Simulation summary

Compound & Case & Functional & Remark & E$_{V}$-referenced ε(+6/+5) of bixbyite In$_{2}$O$_{3}$ [eV] \\
\hline
C on O's site near the interface of amorphous Al2O3 on bixbyite In2O3(001) & 0.4 Å into the amorphous Al2O3 from interface 1 & TASK & one site in one model; a metastable level in HSE06; the defect moves or rebonds away from this site; includes a wider rearrangement of the stack; the same calculation in HSE06 missed its lab check & 1.38 \\